Simulation summary

crystal; symmetry; method; ΔHf [eV/atom]
Li2AgBiCl6; R3; r2SCAN; -1.42
GaAl2P3; Immm; PBEsol; -0.26